- LiIrS₂ (P-3m1, No. 164): r²SCAN+D3(BJ)-ATM (remark: without LO-TO splitting) highest zone-center phonon 347 cm⁻¹
- ZrRuNiZn (Pmmm): optPBE-vdW (remark: without LO-TO splitting) highest zone-center phonon 230 cm⁻¹
- Co2AlSi2 (P-3m1): PET-OMat-S (machine-learned potential) (remark: without LO-TO splitting) highest zone-center phonon 421 cm⁻¹
- Ba₂Ag₂SeTeF₂ (P4mm, No. 99): r2SCAN (remark: without LO-TO splitting) highest zone-center phonon 255 cm⁻¹
- AgYZn₄ (P6/mmm, No. 191): HSE06 (remark: without LO-TO splitting) highest zone-center phonon 193 cm⁻¹
- GeAsSe (Pnna, No. 52), uniaxial strain ε = +1.5% along [010]: rVV10 (remark: without LO-TO splitting) highest zone-center phonon 293 cm⁻¹
- CsCu3S2 (C2/m), on the lattice of TlCu3S2: r2SCAN (remark: without LO-TO splitting) highest zone-center phonon 337 cm⁻¹
- AgAuAl2O4 (P-6m2), +3% uniaxial strain along [0001]: PBEsol (remark: without LO-TO splitting) highest zone-center phonon 753 cm⁻¹
- MgCdSSe (Pmm2, No. 25), pressure: 1 GPa: PBEsol (remark: without LO-TO splitting) highest zone-center phonon 346 cm⁻¹
- Nb2Al (I4/mmm): PBEsol+SOC (remark: without LO-TO splitting) highest zone-center phonon 310 cm⁻¹
- yttrium dialuminide (P6/mmm, No. 191), (0001)-plane biaxial strain: -1%: PBEsol (remark: without LO-TO splitting) highest zone-center phonon 382 cm⁻¹
- PtCd₅ (Cmmm, No. 65): SevenNet-l3i5 (machine-learned potential) (remark: without LO-TO splitting) highest zone-center phonon 138 cm⁻¹